## SrPb2Se3 in Immm
OFR2 results
theoretical band gap: 1.43 eV

## Zr₂BN in #63
HSE06 hybrid DFT results
theoretical band gap: 0.00 eV

## MnCoGe in #62, +2.25% shear strain between [100] and [001]
SOGGA results
theoretical band gap: 0.00 eV

## ordered W₀.₅Mo₀.₅O₃ in #160, -1% biaxial strain in the (0001) plane
HSE06 hybrid DFT results
theoretical band gap: 3.31 eV